Simulation summary

BiNbO$_{5}$ in P4/n was studied in GGA-PBEsol, where its mean atomic volume equals 14 Å^3/atom.